Crystal	Space group	System	Method	Remark	Result
Ca2Pt3Cu	R-3m	Co substituting for Cu, 1 in 4	DFT (r2SCAN)	-	cell parameter a 5.481 Å; length of lattice vector c 12.46 Å; average of the 6 shortest interatomic distances from the doping site 2.594 Å; relative variation of the volume per atom -0.017 %
GaAl4N5	I4/m	(110) surface, 18.3 Å film	DFT-PBEsol	-	surface energy per unit area 2.31 J/m^2
TaWMo2	Immm	(010) face, 11.2 Å slab	r²SCAN+SOC	-	density of states N(E) averaged over approximately EF ± 0.2 eV 0.656 states/eV per atom
RbSr2BiO5	Immm	N_{O} defect (6-fold site), 1-in-20 replacement	WC	-	total spin magnetic moment of the cell 1 μB; maximum site-projected spin moment 0.792 μB
delafossite PdCoO2	R-3m	Bi substituting for Co, 14.3% Bi	r²SCAN-L	-	density of states N(E) averaged over approximately EF ± 0.4 eV 0.393 states/eV per atom
LaPtPdIn	P-6m2	(11-20) face, 11.5 Å slab	HSE03	-	calculated energy band gap 0.00 eV
HNiOCl	P6_3mc	(11-20) face, 5.0 Å slab	DFT (r2SCAN)	-	surface energy per unit area 0.58 J/m^2
CsAgF3	I4/mcm	-	DFT (r2SCAN)	-	density of states N(E) averaged over approximately EF ± 0.4 eV 0.255 states/eV per atom
Na2CdPbO4	P2/m	Al substituting for Pb, 1 in 4	DFT-PBEsol	-	total spin magnetic moment of the cell 1 μB; maximum site-projected spin moment 0.192 μB
TaFePt2	I4/mmm	(100) surface, 7.7 Å film	DFT-PBEsol	-	net spin moment 0.54 μ_B/atom
ScHfZn2	P4/mmm	-	DFT-PBEsol	-	volume per atom 17.6 A^3/atom
cesium fluoroborate	Pnma	Ra_{Cs} defect, 1-in-4 replacement	B3PW91	doubtful	total spin magnetic moment of the cell 0.000 μB; maximum site-projected spin moment 0.000 μB